Simulation summary

Crystal	Space group	System	Method	Remark	Result
amorphous oxide with a metal composition of In:Ga:Zn = 2:3:1	-	Ga atom (neighbours O at 1.85, 1.92, 1.94 and 2.00 Å; H at 1.70 Å; nearest metal Ga at 2.90 Å; 1.7 Å from the defect) at interstitial H (charge -1; as H on metal; nearest metals Ga at 1.7 Å, Zn at 1.8 Å, Ga at 2.7 Å, Ga at 3.1 Å and In at 3.2 Å)	r²SCAN	such values missed their lab check; a learned potential made the glass; usually not the lowest form at this charge	⁷¹Ga NMR quadrupolar coupling parameter C_Q 10.5 MHz; quadrupolar asymmetry parameter ηQ 0.60
Nb/Fe(100) (single adatom)	-	-	r²SCAN+rVV10	this method missed its lab check on barriers; functionals disagree on its spin	Ea for hopping along the fast-diffusion direction 0.522 eV; exchange diffusion barrier with a surface atom 0.938 eV
anatase TiO2	-	Ni_{Ti} center, charge +1, spin 1/2, about Cs symmetry, nucleus: Ti with 6 O at 1.81 to 2.17 Å, 2.17 Å from the atom with the most spin	HSE	hardly checked against measurements for such a metal; a lower, rearranged state exists	isotropic part of the ⁴⁷Ti hyperfine tensor 2.24 MHz; dipolar hyperfine constant T for ⁴⁷Ti (A∥ = a_iso + 2T) 0.15 MHz
amorphous In-Ga oxide (In:Ga = 1:2)	-	O atom (bonded to 3 Ga; 2.83 Å from the defect) at an O vacancy holding two H (charge 0; as two H on metals; the missing O was bonded to 3 Ga; nearest metals Ga at 1.9 Å, Ga at 2.3 Å, Ga at 2.7 Å, Ga at 3.0 Å and Ga at 3.3 Å)	r²SCAN	such values missed their lab check; a learned potential made the glass; includes a lasting rearrangement of the glass	¹⁷O quadrupole coupling constant (C_Q) 5.40 MHz; quadrupolar asymmetry parameter ηQ 0.44
β-Ga2O3	C2/m	(C_{O}–Sn_{Ga}) defect complex, in its lowest form at each charge	HSE	not checked against measurements	V_rel (q = -1, EF = VBM) 16.4 Å3; defect relaxation volume in charge state -1 at EF = E_CBM 9.0 Å3; strain derivative of the defect formation energy, dE_f/dε, for biaxial tension in the (001) plane, q = -1, EF at the VBM -281 meV/%; dE_f/dε (uniaxial stress ∥ [100], tensile ε > 0, q = -1, EF = E_VBM) -79 meV/%
α-quartz SiO2	P3_221	(B_{Si}–Na_{i}) defect complex, in its lowest form at each charge	r²SCAN	not checked against measurements	lowest eigenvalue of the elastic dipole tensor in charge state 0 (positive for lattice expansion) -3.7 eV; P2 (q = 0), elastic dipole tensor eigenvalue with P1 ≤ P2 ≤ P3 (positive for expansion) -2.0 eV; highest principal component of the elastic dipole tensor, P_max (charge state 0, positive for expansion of the host) 5.3 eV
outward diffusion of N at the Ru(10-10) surface	-	the most weakly bound atom of an adsorbed layer of 10.1 N atoms/nm² (7 per cell), with the others left on the surface, from its most stable site up to 2.15 Å deep to that on the surface	RPBE on rescaled rev-vdW-DF2 geometries	not checked against measurements; metastable, as a structure with another adatom moved lies lower; the saddle leads to a state with another adatom moved	ZPE-uncorrected overall barrier 0.30 eV
gaseous BF2Cl	-	name: chlorodifluoroborane	binary-encounter-Bethe (BEB) theory on G0W0 levels//ωB97X-D3(BJ)	not checked against measurements	σ_ion (total, electron impact, 15 eV) 0.274 Å²; σ_ion (total, electron impact, 20 eV) 1.35 Å²; σ_ion (total, electron impact, 30 eV) 3.52 Å²; σ_ion (total, electron impact, 50 eV) 5.70 Å²; σ_ion (total, electron impact, 70 eV) 6.46 Å²; σ_ion (total, electron impact, 100 eV) 6.64 Å²
amorphous gallium zinc oxide with an atomic Ga:Zn ratio of 5:1	-	Ga atom (bonded to 5 O; 2.59 Å from the defect) at an O vacancy (charge +2; the missing O was bonded to 3 Ga; nearest metals Ga at 2.6 Å, Ga at 2.7 Å, Ga at 2.8 Å, Ga at 3.0 Å and Ga at 3.4 Å)	LAK on r²SCAN geometries	such values missed their lab check; a learned potential made the glass	⁷¹Ga NMR quadrupolar coupling parameter C_Q 34.9 MHz
the aqueous conversion of [Sn(NH2OH)(OH)(H2O)2]⁺ (distorted seesaw, singlet, ligand bound by 1 O on N, protonated at amine N) to [Sn(NH2OH)(OH)(H2O)2]⁺ (seesaw, singlet, ligand bound by 1 amine N, protonated at O on N)	-	ligand, in any protonation state: hydroxylamine	LC-ωPBE-D3(BJ)/SMD//B3LYP-D4 with no outer waters	not checked against measurements	standard Gibbs free energy change at 25 °C 2.9 kJ mol⁻¹
amorphous oxide with a metal composition of In:Ga:Zn = 10:1:1	-	O atom (bonded to 3 In; 2.66 Å from the defect) at an O vacancy (charge 0; the missing O was bonded to 3 In and 1 Zn; nearest metals In at 2.1 Å, In at 2.1 Å, Zn at 2.6 Å, In at 2.9 Å and Zn at 3.7 Å)	r²SCAN	not checked against measurements; a learned potential made the glass; with the core hole its sign may differ	O 1s binding energy shift in the initial-state approximation, relative to the O mean in the pristine film -0.06 eV; defect-induced initial-state shift in the O 1s binding energy of the same atom 0.21 eV
amorphous gallium zinc oxide with an atomic Ga:Zn ratio of 2:1	-	Zn atom (bonded to 4 O; 3.96 Å from the defect) at an O vacancy holding one H (charge -1; as H on metal; the missing O was bonded to 2 Ga and 1 Zn; nearest metals Ga at 1.8 Å, Ga at 1.9 Å, Ga at 3.1 Å, Ga at 3.1 Å and Zn at 3.3 Å)	r²SCAN	such values missed their lab check; a learned potential made the glass; metals trap two of the electrons	QCC C_Q for Zn-67 11.5 MHz; quadrupolar asymmetry parameter ηQ 0.88
S-decorated O vacancy near the interface of amorphous HfO2 on amorphous In2O3	-	5.4 Å into the amorphous HfO2 from interface 1	r²SCAN	one site in one model; a nearby site is lower; a lower state of another sort isn't counted; a lower structure may be missing; not checked against measurements	binding energy with respect to atomic S (positive = exothermic binding), q = +2 → +2 2.25 eV
antipolar o-ZrO2 (Pbca) with 6.25% Er cation substitution compensated by 1.56% vacancies on the O sublattice	-	clamped to the polar phase's (111) plane at +2% biaxial strain, in its own lowest orientation, one quasi-random Zr30Er2O63 cell	GGA-PBEsol	not checked against measurements	film energy relative to the polar orthorhombic phase (Pca2_1) film -2.2 meV per formula unit
gas-phase proton-transfer ligand exchange between RuOF4 and (CH3)2NNH2 forming RuO(CH3N(CH3)NH)F3 + HF	-	-	transition-state theory with Eckart tunneling on ωB97M-V//ωB97X-D3(BJ)	this method missed its lab check on rates; in ωB97M-V at 300 °C it's limited by collisions, so only an upper bound; overstated, as the saddle lies below the reactants	log₁₀ of the rate coefficient in cm³ molecule⁻¹ s⁻¹ at 100 °C in the high-pressure limit -9.5; log₁₀ of the rate coefficient in cm³ molecule⁻¹ s⁻¹ at 200 °C in the high-pressure limit -9.4; log₁₀ of the rate coefficient in cm³ molecule⁻¹ s⁻¹ at 300 °C in the high-pressure limit -9.5; log₁₀ of the rate coefficient in cm³ molecule⁻¹ s⁻¹ at 400 °C in the high-pressure limit -9.7
Ge-doped InN (P63mc, 6.25% of In sites substituted, 2.0×10²¹ cm⁻³)	-	periodic array of neutral dopants, at the undoped r2SCAN lattice, no spin-orbit coupling	TASK on r²SCAN geometries	the same calculation in HSE06 missed its lab check	optical effective mass along the c axis (undoped host, rigid bands, same electron concentration) 0.498 mₑ; m*_opt ⊥ c (undoped host, rigid bands, same n) 0.539 mₑ